{"compound": "rock-salt VN", "space_group": "Fm-3m", "method": "PW91", "mean density of states in a window of roughly ±0.2 eV centred on E_F [states/eV per atom]": 0.889, "average v_F [10⁵ m/s]": 4.165}
{"compound": "PtTiSTe3", "system": "2D form, -0.75% biaxial strain in its plane", "method": "DFT-PBEsol", "mean density of states in a window of roughly ±0.2 eV centred on E_F [states/eV per atom]": 0.277, "strain energy [meV/atom]": 1.114, "mean in-plane 2D stress (positive = tensile) [N/m]": -0.544}
{"compound": "ReMoSSe3", "space_group": "#156", "method": "DFT (LDA)", "mean density of states in a window of roughly ±0.2 eV centred on E_F [states/eV per atom]": 0.581}
{"compound": "ReMoP2Br2", "space_group": "#187", "method": "DFT (LDA)", "mean density of states in a window of roughly ±0.2 eV centred on E_F [states/eV per atom]": 0.636}
{"compound": "Sn2GePb5", "space_group": "#25", "method": "DFT-PBE", "mean density of states in a window of roughly ±0.2 eV centred on E_F [states/eV per atom]": 0.213, "G_H [GPa]": 13.48, "isotropic Young's modulus in the Voigt–Reuss–Hill (VRH) scheme [GPa]": 35.06}
{"compound": "MnCdTe2", "space_group": "#123", "method": "DFT-r2SCAN", "remark": "not the ground state", "mean density of states in a window of roughly ±0.2 eV centred on E_F [states/eV per atom]": 0.210, "average v_F [10⁵ m/s]": 5.426, "spin polarization P close to the Fermi level [%]": 79.09, "largest single-site spin moment (m_max) [μ_B]": 4.375}
{"compound": "AgNaO", "space_group": "P4/mmm", "method": "DFT-PBE", "remark": "doubtful", "mean density of states in a window of roughly ±0.2 eV centred on E_F [states/eV per atom]": 0.086}
{"compound": "Co3Ti3Ge2Si", "space_group": "#174", "method": "DFT-PBEsol", "mean density of states in a window of roughly ±0.2 eV centred on E_F [states/eV per atom]": 0.817, "spin polarization P close to the Fermi level [%]": 1.83, "largest single-site spin moment (m_max) [μ_B]": 0.053}
{"compound": "MnVZrSc", "space_group": "#47", "method": "DFT-PBEsol", "remark": "not the ground state", "mean density of states in a window of roughly ±0.2 eV centred on E_F [states/eV per atom]": 1.411, "average v_F [10⁵ m/s]": 2.367, "spin polarization P close to the Fermi level [%]": -34.12, "largest single-site spin moment (m_max) [μ_B]": 1.734}
{"compound": "FeLi2Te2", "space_group": "#115", "system": "+1% biaxial strain in the (001) plane", "method": "DFT-PBEsol", "remark": "not the ground state", "mean density of states in a window of roughly ±0.2 eV centred on E_F [states/eV per atom]": 0.884, "spin polarization P close to the Fermi level [%]": -88.17, "largest single-site spin moment (m_max) [μ_B]": 3.243, "strain energy [meV/atom]": 0.537, "direction-averaged in-plane stress σ_ip (positive for tension) [GPa]": 0.413}
{"compound": "Ti3ZrSi3Ge", "space_group": "#6", "system": "-1.5% biaxial strain in the (010) plane", "method": "DFT-r2SCAN", "mean density of states in a window of roughly ±0.2 eV centred on E_F [states/eV per atom]": 0.249}
{"compound": "AlRu2Ti", "space_group": "#225", "system": "on the lattice of TiNi2Al", "method": "DFT-r2SCAN", "mean density of states in a window of roughly ±0.2 eV centred on E_F [states/eV per atom]": 0.782, "average v_F [10⁵ m/s]": 3.739, "G_H [GPa]": 134.8, "isotropic Young's modulus in the Voigt–Reuss–Hill (VRH) scheme [GPa]": 357.6, "C11 [GPa]": 524.8, "C12 [GPa]": 253.5}
{"compound": "NbSe2", "space_group": "R-3m", "method": "DFT (LDA)", "mean density of states in a window of roughly ±0.2 eV centred on E_F [states/eV per atom]": 0.594, "average v_F [10⁵ m/s]": 4.741}
{"compound": "PdPtNi2", "space_group": "#12", "system": "-1% biaxial strain in the (001) plane", "method": "DFT-PBEsol", "mean density of states in a window of roughly ±0.2 eV centred on E_F [states/eV per atom]": 1.485, "average v_F [10⁵ m/s]": 2.603, "spin polarization P close to the Fermi level [%]": -66.84, "largest single-site spin moment (m_max) [μ_B]": 0.774, "strain energy [meV/atom]": 2.818, "direction-averaged in-plane stress σ_ip (positive for tension) [GPa]": -3.477}
{"compound": "MnP-type NiSi", "space_group": "Pnma", "system": "+2.25% shear strain between [010] and [100]", "method": "WC", "mean density of states in a window of roughly ±0.2 eV centred on E_F [states/eV per atom]": 0.255}
{"compound": "Y3ScCu4", "space_group": "Im-3m", "system": "-1.5% biaxial strain in the (001) plane", "method": "DFT-PBE", "mean density of states in a window of roughly ±0.2 eV centred on E_F [states/eV per atom]": 0.650, "strain energy [meV/atom]": 3.325, "direction-averaged in-plane stress σ_ip (positive for tension) [GPa]": -1.791}
{"compound": "fcc Er", "method": "LDA (VWN)", "remark": "not the ground state", "mean density of states in a window of roughly ±0.2 eV centred on E_F [states/eV per atom]": 15.29, "average v_F [10⁵ m/s]": 0.347, "spin polarization P close to the Fermi level [%]": -92.49, "largest single-site spin moment (m_max) [μ_B]": 2.320, "expt.": "Er (phase not stated): ordered moment = 9 μB (for Er, 4.2 K, neutron diffraction)"}
{"compound": "rutile TaO2", "space_group": "P42/mnm", "method": "revTPSS", "mean density of states in a window of roughly ±0.2 eV centred on E_F [states/eV per atom]": 0.418}
{"compound": "TiNbCo6", "space_group": "P4/mmm", "method": "DFT-PBEsol", "mean density of states in a window of roughly ±0.2 eV centred on E_F [states/eV per atom]": 1.127}
{"compound": "NiPtMn2", "space_group": "#123", "method": "DFT-PBEsol", "remark": "not the ground state", "mean density of states in a window of roughly ±0.2 eV centred on E_F [states/eV per atom]": 0.737, "average v_F [10⁵ m/s]": 3.909, "spin polarization P close to the Fermi level [%]": -14.29, "G_H [GPa]": 72.62, "isotropic Young's modulus in the Voigt–Reuss–Hill (VRH) scheme [GPa]": 188.3, "C11 [GPa]": 213.0}
{"compound": "HfTi2Si3", "space_group": "Cmmm", "system": "at 8 GPa", "method": "DFT-PBEsol", "remark": "doubtful", "mean density of states in a window of roughly ±0.2 eV centred on E_F [states/eV per atom]": 0.474}
{"compound": "Ge3Si2C", "space_group": "#156", "system": "-0.5% biaxial strain in the (0001) plane", "method": "GFN1-xTB (tight binding)", "mean density of states in a window of roughly ±0.2 eV centred on E_F [states/eV per atom]": 0.096, "strain energy [meV/atom]": 0.503, "direction-averaged in-plane stress σ_ip (positive for tension) [GPa]": -0.810}
{"compound": "IrCoPtSi6", "space_group": "P3m1", "system": "at 4.5 GPa", "method": "DFT-PBEsol", "mean density of states in a window of roughly ±0.2 eV centred on E_F [states/eV per atom]": 0.249}
{"compound": "PTaC2", "space_group": "#160", "method": "DFT-PBEsol", "mean density of states in a window of roughly ±0.2 eV centred on E_F [states/eV per atom]": 0.719, "average v_F [10⁵ m/s]": 2.507}
{"compound": "AgF", "space_group": "#221", "system": "+1% biaxial strain in the (001) plane", "method": "DFT (LDA)", "remark": "doubtful", "mean density of states in a window of roughly ±0.2 eV centred on E_F [states/eV per atom]": 0.148}
{"compound": "PbSi2CGe2", "space_group": "#156", "method": "DFT-r2SCAN", "mean density of states in a window of roughly ±0.2 eV centred on E_F [states/eV per atom]": 0.259}
{"compound": "ZrN", "space_group": "#194", "system": "-0.8% biaxial strain in the (0001) plane", "method": "DFT-PBEsol", "mean density of states in a window of roughly ±0.2 eV centred on E_F [states/eV per atom]": 0.271, "strain energy [meV/atom]": 3.048, "direction-averaged in-plane stress σ_ip (positive for tension) [GPa]": -4.819}
{"compound": "RuCoGeSi", "space_group": "#99", "system": "-3% biaxial strain in the (110) plane, other dimensions held", "method": "DFT-PBEsol", "mean density of states in a window of roughly ±0.2 eV centred on E_F [states/eV per atom]": 0.674, "average v_F [10⁵ m/s]": 2.432, "strain energy [meV/atom]": 40.88, "direction-averaged in-plane stress σ_ip (positive for tension) [GPa]": -18.42}
{"compound": "Ir3LaSi2", "space_group": "#191", "system": "at 2.5 GPa", "method": "rev-vdW-DF2", "mean density of states in a window of roughly ±0.2 eV centred on E_F [states/eV per atom]": 0.236}
{"compound": "IrMoTi2Si4", "space_group": "#6", "method": "revPBE", "remark": "doubtful: the average over energy may be far from the value at the Fermi level itself, and can even change the other way", "mean density of states in a window of roughly ±0.2 eV centred on E_F [states/eV per atom]": 0.543}
{"compound": "Al2Cu3Rh3", "space_group": "#166", "system": "at 8 GPa", "method": "DFT-PBE", "mean density of states in a window of roughly ±0.2 eV centred on E_F [states/eV per atom]": 0.716}
{"compound": "CuInH2O2", "space_group": "#115", "system": "at 8 GPa", "method": "DFT-PBE", "mean density of states in a window of roughly ±0.2 eV centred on E_F [states/eV per atom]": 0.092}